With r²SCAN, we obtain for Cl on the O site next to N on the O site in alpha-alumina (#167) (charge state 0, C1 symmetry) a mean distance from N to 3 Al neighbours (for the defect's N) of 1.851 Å and a net spin moment of 0 μB.

Calculations on Hf on the Al site next to interstitial N in aluminum nitride (q = -2, point group Cs) with r²SCAN yield a mean distance from N to 3 Al neighbours (for the defect's N, 72-site cell, one k-point) of 1.972 Å and a net spin moment of 0 μB.